Q: What does r2SCAN+rVV10 give for KTi2W3In2 in P4/nmm?
A: The ρ is 7.75 g/cm³, the ΔE vs. competing phases is 139 meV atom⁻¹, the cohesive energy of the solid is 5.18 eV per atom and the density of states at the Fermi level is 0.67 per eV per atom.

Q: What does r2SCAN give for AsLi4Sb3Sr4 in Pmc2_1, orthorhombic?
A: The atomic volume is 26.5 Å³/atom.

Q: What does r2SCAN+rVV10 give for Bi2SSe2 in Pnma, orthorhombic?
A: The B0 is 30 GPa.

Q: What does r2SCAN, from the Fermi surface give for OsRh3W2 in P2/c, monoclinic?
A: The average plasma frequency is 4.41 eV.

Task: estimate the r2SCAN result for In2SSc2 in R-3m, rhombohedral.
Answer: B0 68 GPa

Task: estimate the r2SCAN+U result for Mg2O6V2Zr in Pnma, orthorhombic.
Answer: ΔEf -2.87 eV per atom

Task: estimate the HSE06 result for AlSi12C12NH in P-3m1.
Answer: theoretical band gap 1.23 eV

Task: estimate the a learned potential, on slabs that it relaxed and DFT didn't result for NaHg2AlO4 in P2/c.
Answer: weighted surface energy ⟨γ⟩ from the Wulff construction (slabs optimised with an ML potential, not with DFT) 0.58 J/m^2, surface area share of the dominant form in the equilibrium morphology (slabs relaxed by ML potential, not DFT) 54 %, equilibrium crystal shape (ECS) flatness (slabs relaxed by ML potential, not DFT) 1.01, elongation of the equilibrium crystal shape from slabs relaxed with a machine-learned potential rather than DFT 1.94 and Wulff particle sphericity Ψ (surface slabs relaxed by a machine-learning force field, not DFT) 0.85

Task: estimate the r2SCAN result for Co18Cu2Fe10Ga13NbNi4 in Pm, monoclinic (remark: the magnetic order is undecided).
Answer: largest site-resolved magnetic moment 3.10 Bohr magnetons, magnetic polarization J 0.00 T, absolute DOS spin polarization at EF 0.00 % and lowest energy among non-FM spin configurations, referenced to FM -3 meV per magnetic atom

Task: estimate the r2SCAN result for Co3Ge2S2 in R-3m, rhombohedral.
Answer: largest site-resolved magnetic moment 0.41 Bohr magnetons, magnetic polarization J 0.12 T, absolute DOS spin polarization at EF 100 % and lowest energy among non-FM spin configurations, referenced to FM 18 meV per magnetic atom

Task: estimate the the study of a defect (r2SCAN+rVV10, against HSE06's band edges, with one trapped carrier's self-interaction removed) result for a N-for-O substitution (NO) in O5Sn2W in C2/m, monoclinic.
Answer: defect formation energy at mid-gap under the most favorable growth conditions 1.13 eV

Task: estimate the r2SCAN result for CoMoP in P-62m, hexagonal (remark: the magnetic order is undecided).
Answer: largest site-resolved magnetic moment 0.23 Bohr magnetons, magnetic polarization J 0.06 T, absolute DOS spin polarization at EF 21 % and lowest energy among non-FM spin configurations, referenced to FM 1 meV per magnetic atom

Q: What does r2SCAN give for Np4Zr5C5N4 in I4/mmm?
A: The ΔEf is -1.21 eV per atom.

Task: estimate the r2SCAN result for Zr2NbSi2 in P4/mbm.
Answer: ρ 6.20 g/cm³, ΔE vs. competing phases -12 meV atom⁻¹, cohesive energy of the solid 6.34 eV per atom and density of states at the Fermi level 0.36 per eV per atom

Q: What does PBEsol give for Ge2LaY in Pmn2_1, orthorhombic?
A: The ρ is 6.47 g/cm³, the ΔE vs. competing phases is 26 meV atom⁻¹ and the density of states at the Fermi level is 0.64 per eV per atom.

Q: What does GW (G₀W₀@HSE06) give for ZnGa2SnN4 in Pc (start: HSE06)?
A: The theoretical band gap is 2.62 eV.